Simulation summary

HfGe4O10 (Pbcn, no. 60) by hybrid DFT (HSE06) -> computed energy gap 4.2 eV
GdAg14Cd6GaSn6Te14Se14 (C2) by r²SCAN+rVV10 -> rigidity modulus 12 GPa, Young's modulus 34 GPa
TlHf2N3 (P21/m, no. 11) by DFT (r2SCAN) -> E_f -1.4 eV per atom
Nb2Mo2O11 (P-1, no. 2), Li_i defect by DFT (r2SCAN) (remark: may include the filling of a band) -> single-atom lithium binding energy in the host 2.72 eV, single-Li insertion potential 2.72 V
Ge5SeS4 (C2/m, no. 12) by hybrid DFT (HSE06) -> computed minimum direct band gap 0.14 eV
CdI2-type GeS2 by r²SCAN+D4 -> rigidity modulus 26 GPa, Young's modulus 65 GPa; vs measured: GeS2 (amorphous): shear modulus 6.06 GPa (glass, listed for glass transition range), Young's modulus 20 GPa
Cd(OH)F (R3m, no. 160), (01-12) face by r²SCAN+rVV10 (remark: may be polar) -> surface energy per unit area 0.7 J/m^2
Si2TeSe3 (P42nm) by r²SCAN+rVV10 -> bulk elastic modulus 31 GPa
Ba6Mg19In4 (F-43m, no. 216) by DFT (r2SCAN) -> mass per unit volume 3.38 g/cm³, energy above the lowest-energy combination of other phases 34 meV per atom, cohesion energy 2.06 eV per atom, density of states at the Fermi level 0.47 per eV per atom
HfC (P63/mmc, no. 194) by DFT (r2SCAN) -> cell volume per atom 12 Å³ per atom
Na2YF5 (Cmcm) by DFT (r2SCAN) -> computed energy gap 7.2 eV
Sc2NiRu (Fm-3m, no. 225) by DFT (r2SCAN) -> bulk elastic modulus 131 GPa
SnMoO4 (P213, no. 198) by r²SCAN+U+rVV10 -> bulk elastic modulus 28 GPa
Ni21InB20 (Pm-3m, no. 221), H_i defect by DFT (r2SCAN) -> single-atom hydrogen binding energy in the host -0.57 eV, volume occupied by a single inserted H atom 2.7 Å^3, H-induced change in net cell magnetic moment (one atom added) 0.00 Bohr magnetons
RbNa2 (Fd-3m), dilute Cu solute by DFT (r2SCAN) -> dissolution energy of copper 1.52 eV, solution energy of Cu referenced to its chemical potential at saturation 1.52 eV, relaxation volume of the Cu solute -73.6 Å^3, heat of solution at saturation minus that from the element 0.00 eV
Y3Zr2InSn2 (Cmcm, no. 63) by DFT (r2SCAN) -> rigidity modulus 51 GPa, Young's modulus 125 GPa
Rb2Ag2TeS (Pmma, no. 51), (0 0 1) face by HSE06, as a correction to r²SCAN+rVV10 -> HSE06 ionization potential 2.24 eV, depth of the HSE06 conduction band edge below the vacuum level at the most stable surface 0.58 eV
BeAl2O4 (Fd-3m) by DFT (r2SCAN) -> electronic part of the relative permittivity at the r²SCAN level 2.99
gamma-Si3N4 by a calculation of effective masses (r²SCAN on HSE06's structure, without spin-orbit coupling) -> separation ΔE between the top valence band and the next lower band at the hole band edge 0.48 eV
NiAs-type PtBi, neutral V_Pt defect by r²SCAN+rVV10 -> M_tot(with vacancy) − M_tot(pristine) 0.00 Bohr magnetons
NaHTeOF6 (P1, no. 1) by r²SCAN+rVV10 -> E_f -2.1 eV per atom
Zr5OsTe3 (Pnma, no. 62) by DFT (r2SCAN) (remark: the magnetic order is undecided) -> site magnetic moment (max.) 0.15 Bohr magnetons, saturation magnetisation μ_0M_s 0.02 T, magnitude of the spin polarization at the Fermi level 22 %, magnetic energy difference ΔE = E_other − EFM (lowest-energy other order) 0.0 meV per magnetic atom
KDySiO4 (Pnma, no. 62) by DFT (r2SCAN) (remark: 4f levels left out) -> computed energy gap 4.8 eV
ZrTa2C3 (C2/m, no. 12) by DFT (r2SCAN) -> total magnetic moment per atom 0.0 μB per atom
Li2GaAlGe2 (P-4m2, no. 115) by DFT (r2SCAN) -> E_f -0.3 eV per atom
ZnBeTe2 (Pna21, no. 33) by the study of doping limits (r²SCAN, against HSE06's band edges) -> Fermi-level limit for hole doping, measured upward from the top of the valence band -0.77 eV, n-type doping limit below the conduction band minimum 0.97 eV
Be2GeSiN4 (I-4), (100) surface by DFT (r2SCAN) -> surface energy per unit area 3.8 J/m^2
Ti2Fe4AlSiH (Pmmm), (011) surface, no spin by DFT (PBEsol) -> surface energy per unit area 2.9 J/m^2
Cs2HfSe3 (Cmcm) by r²SCAN+rVV10 -> rigidity modulus 10 GPa, Young's modulus 26 GPa
LiMg4RhF12 (I41md, no. 109) by hybrid DFT (HSE06) -> computed energy gap 4.5 eV
Heusler Co2ZrSn (Fm-3m, no. 225), Cu in dilute solid solution by DFT (r2SCAN) -> dissolution energy of copper 0.24 eV, solution energy of Cu referenced to its chemical potential at saturation 0.31 eV, relaxation volume of the Cu solute 5.5 Å^3, heat of solution at saturation minus that from the element 0.07 eV
Li12Ca6PbSi5S24 (P222, no. 16) by r²SCAN+rVV10 -> computed energy gap 2.0 eV